DFT results

A Zn atom (with a share of the trapped electrons; neighbours O at 2.01, 2.02 and 2.04 Å; nearest metal Zn at 2.55 Å; 1.87 Å from the defect) at an O vacancy (charge 0; the missing O was bonded to 4 Zn; nearest metals Zn at 1.7 Å, Zn at 1.9 Å, Zn at 1.9 Å, Zn at 3.0 Å and In at 3.4 Å) in amorphous phase of In-Ga-Zn-O with 1:1:4 cation stoichiometry was studied in LAK on r2SCAN geometries (remark: such values missed their lab check; a learned potential made the glass), where its quadrupole coupling C_Q of ⁶⁷Zn equals -11.1 MHz and its field-gradient asymmetry η equals 0.30.

A Zn atom (bonded to 4 O and 1 H; to 4 O without the defect; 2.01 Å from the defect) at interstitial H (charge -1; as H on metal; nearest metals Zn at 1.7 Å, Zn at 2.0 Å, Zn at 2.2 Å, Zn at 3.0 Å and Ga at 3.2 Å) in a-Ga-Zn-O (cation ratio Ga:Zn = 1:5) was studied in DFT (r2SCAN) (remark: such values missed their lab check; a learned potential made the glass; usually not the lowest form at this charge), where its quadrupole coupling C_Q of ⁶⁷Zn equals -25.4 MHz and its field-gradient asymmetry η equals 0.75.

A Zn atom (bonded to 5 O at 1.97 to 2.48 Å) in amorphous phase of In-Ga-Zn-O with 2:1:3 cation stoichiometry (defect-free quenched configuration #2) was studied in HSE06 on r2SCAN geometries (remark: such values missed their lab check; a learned potential made the glass), where its quadrupole coupling C_Q of ⁶⁷Zn equals 16.3 MHz.

A Zn atom (neighbours O at 1.91, 1.93, 2.09, 2.14 and 2.35 Å; nearest metal In at 2.96 Å; 2.59 Å from the defect) at interstitial H (charge +1; as a hydroxyl; nearest metals Zn at 2.4 Å, Zn at 2.5 Å, Zn at 2.6 Å, In at 2.7 Å and Zn at 2.9 Å) in non-crystalline InGaZnO4 was studied in DFT (r2SCAN) (remark: such values missed their lab check; a learned potential made the glass; includes a lasting rearrangement of the glass; the sign means little, as η is near 1), where its quadrupole coupling C_Q of ⁶⁷Zn equals 15.9 MHz and its field-gradient asymmetry η equals 0.93.

Within DFT (r2SCAN), a Zn atom (bonded to 4 O; 3.12 Å from the defect) at interstitial H (charge -1; as H on metal; nearest metals Ga at 1.6 Å, Ga at 2.1 Å, Ga at 2.9 Å, Zn at 3.1 Å and Zn at 3.2 Å) in a-Ga-Zn-O (cation ratio Ga:Zn = 2:1) (remark: such values missed their lab check; a learned potential made the glass; usually not the lowest form at this charge; includes a lasting rearrangement of the glass) is found to have a quadrupole coupling C_Q of ⁶⁷Zn of -17.9 MHz and a field-gradient asymmetry η of 0.81.

Within HSE06 on r2SCAN geometries, a Zn atom (bonded to 4 O; to 5 O without the defect; 2.38 Å from the defect) at an O vacancy (charge 0; the missing O was bonded to 1 In and 3 Zn; nearest metals Zn at 1.7 Å, Zn at 1.9 Å, In at 2.2 Å, Zn at 2.4 Å and Zn at 3.1 Å) in a-In-Zn-O (cation ratio In:Zn = 1:3) (remark: such values missed their lab check; a learned potential made the glass; it may ionize in a larger cell; the sign means little, as η is near 1) is found to have a quadrupole coupling C_Q of ⁶⁷Zn of -24.7 MHz.

Within LAK on r2SCAN geometries, a Zn atom (bonded to 4 O at 1.87 to 2.12 Å) in amorphous phase of In-Ga-Zn-O with 2:2:1 cation stoichiometry (defect-free quenched configuration #7) (remark: such values missed their lab check; a learned potential made the glass) is found to have a quadrupole coupling C_Q of ⁶⁷Zn of 28.2 MHz.

Within DFT (r2SCAN), a Zn atom (bonded to 4 O; 3.80 Å from the defect) at an O vacancy holding one H (charge -1; as H on metal; the missing O was bonded to 3 In and 1 Ga; nearest metals In at 2.2 Å, In at 2.2 Å, Ga at 2.6 Å, In at 2.9 Å and In at 3.0 Å) in amorphous In-Ga-Zn oxide (In:Ga:Zn = 4:1:1) (remark: such values missed their lab check; a learned potential made the glass; metals trap two of the electrons, and in HSE06 such forms are almost never as stable as charge +1; includes a lasting rearrangement of the glass) is found to have a quadrupole coupling C_Q of ⁶⁷Zn of 29.0 MHz and a field-gradient asymmetry η of 0.41.

A Zn atom (bonded to 4 O; 2.59 Å from the defect) at interstitial H (charge -1; as a hydroxyl; nearest metals Zn at 2.6 Å, In at 2.7 Å, In at 2.7 Å, In at 2.8 Å and Zn at 3.0 Å) in amorphous phase of In-Ga-Zn-O with 2:1:2 cation stoichiometry was studied in DFT (r2SCAN) (remark: such values missed their lab check; a learned potential made the glass; metals trap two of the electrons, and in HSE06 such forms are almost never as stable as charge +1; includes a lasting rearrangement of the glass), where its quadrupole coupling C_Q of ⁶⁷Zn equals -18.7 MHz and its field-gradient asymmetry η equals 0.59.

Within DFT (r2SCAN), a Zn atom (bonded to 4 O; 3.64 Å from the defect) at an O vacancy holding one H (charge +1; as H on metal; the missing O was bonded to 3 In and 1 Zn; nearest metals Zn at 1.8 Å, In at 2.1 Å, In at 2.5 Å, In at 2.6 Å and Zn at 3.6 Å) in amorphous phase of In-Ga-Zn-O with 3:1:2 cation stoichiometry (remark: such values missed their lab check; a learned potential made the glass) is found to have a quadrupole coupling C_Q of ⁶⁷Zn of -30.3 MHz and a field-gradient asymmetry η of 0.65.

Within LAK on r2SCAN geometries, a Zn atom (bonded to 4 O at 1.95 to 2.03 Å) in amorphous In-Ga-Zn oxide (In:Ga:Zn = 5:1:3) (defect-free, quenched sample 1) (remark: such values missed their lab check; a learned potential made the glass; the sign means little, as η is near 1) is found to have a quadrupole coupling C_Q of ⁶⁷Zn of 14.4 MHz.

A Zn atom (bonded to 4 O; 3.35 Å from the defect) at interstitial H (charge -1; as H on metal; nearest metals Zn at 1.6 Å, Zn at 1.8 Å, Zn at 2.8 Å, Zn at 3.2 Å and Ga at 3.3 Å) in a-Ga-Zn-O (cation ratio Ga:Zn = 1:2) was studied in LAK on r2SCAN geometries (remark: such values missed their lab check; a learned potential made the glass; usually not the lowest form at this charge; includes a lasting rearrangement of the glass), where its quadrupole coupling C_Q of ⁶⁷Zn equals -19.8 MHz.

A Zn atom (bonded to 4 O at 1.89 to 2.01 Å) in amorphous In-Zn oxide (In:Zn = 1:2) (defect-free, quenched sample 2) was studied in HSE06 on r2SCAN geometries (remark: such values missed their lab check; a learned potential made the glass), where its quadrupole coupling C_Q of ⁶⁷Zn equals 20.4 MHz.

A Zn atom (bonded to 4 O; 3.23 Å from the defect) at interstitial H (charge -1; as H on metal; nearest metals Zn at 1.7 Å, Ga at 1.7 Å, Zn at 3.1 Å, Ga at 3.2 Å and Zn at 3.2 Å) in a-Ga-Zn-O (cation ratio Ga:Zn = 5:1) was studied in LAK on r2SCAN geometries (remark: such values missed their lab check; a learned potential made the glass; usually not the lowest form at this charge; includes a lasting rearrangement of the glass), where its quadrupole coupling C_Q of ⁶⁷Zn equals -13.1 MHz.

A Zn atom (bonded to 4 O at 1.92 to 2.28 Å) in amorphous phase of In-Ga-Zn-O with 1:4:1 cation stoichiometry (defect-free quenched configuration #1) was studied in LAK on r2SCAN geometries (remark: such values missed their lab check; a learned potential made the glass), where its quadrupole coupling C_Q of ⁶⁷Zn equals 34.2 MHz.

Within HSE06 on r2SCAN geometries, a Zn atom (bonded to 4 O; 3.45 Å from the defect) at interstitial H (charge +1; as a hydroxyl; nearest metals Zn at 2.5 Å, Zn at 2.5 Å, Zn at 2.5 Å, Zn at 2.6 Å and Zn at 2.7 Å) in a-In-Zn-O (cation ratio In:Zn = 1:5) (remark: such values missed their lab check; a learned potential made the glass) is found to have a quadrupole coupling C_Q of ⁶⁷Zn of -25.6 MHz.